Simulation summary

| formula | case | method | remark | Arrhenius activation energy of the reaction from the adsorbed state (400 °C) [eV] | log10 of the rate constant of the reaction from the adsorbed state in s⁻¹ (400 °C) | log10 of the reaction probability per collision (400 °C) |
|---|---|---|---|---|---|---|
| a-Al₂O₃ (7.2 OH/nm²) | reaction O-H* + MoO2Cl2 → O-MoO2Cl* + HCl at a full inhibitor layer of pinacolborane (bound by HBpin + H* → BC6H12O2* + H2; 2.7 per nm²), less one molecule per cell,, 10 Pa gas pressure, 1.11 nm² cell | transition-state theory on HSE06-D3(BJ)//r2SCAN+rVV10 | not checked against measurements; one patch of a glass that a learned potential made; the slab has a lower form; with estimated vibrations | 1.01 | 5.6 | -0.7 |